Computed values

r2SCAN+rVV10 and r2SCAN gives GeP2S6 (R3) an elastic constant (C11) of 102 GPa, an elastic constant (C12) of 23.8 GPa, an elastic constant (C13) of 1.4 GPa, an elastic constant (C33) of 35.8 GPa, an elastic constant (C44) of 7.0 GPa and an elastic constant (C14) of -0.7 GPa.
r2SCAN meta-GGA gives CsAs₄F₁₃ (I4̄, no. 82) an elastic constant (C11) of 21.4 GPa, an elastic constant (C12) of 9.7 GPa, an elastic constant (C13) of 12.8 GPa, an elastic constant (C33) of 30.6 GPa, an elastic constant (C44) of 8.3 GPa and an elastic constant (C66) of 5.4 GPa.